Calculated properties

When a bilayer of ZrSSe (S-Zr-Se from the bottom) on GaSe in AbbA CaB stacking (sites lettered from the bottom, anions in capitals, strained to a common lattice) is calculated with r²SCAN+rVV10 (remark: not checked against measurements), the VBM relative to the vacuum level above (at 0.18 of the way from Γ to K) is -6.055 eV, the layer-projected weight of the valence band maximum (VBM) on layer 1 from the bottom is 89 %, the layer-projected weight of the valence band maximum (VBM) on layer 2 from the bottom is 11 %, the conduction band edge at M with respect to the vacuum level above the slab is -5.216 eV, the projected weight of the lowest-energy conduction band state on layer 1 from the bottom is 1 % and the projected weight of the lowest-energy conduction band state on layer 2 from the bottom is 99 %.
We ran rev-vdW-DF2 on a 6-layer stack of BN in Ab Ca Ab Bc Ab Bc stacking (site order: bottom to top, uppercase = anion) (remark: not checked against measurements) and found that its VBM energy with the top-side vacuum level set to zero is -5.810 eV and its conduction band edge with respect to the vacuum level above the slab is -1.641 eV.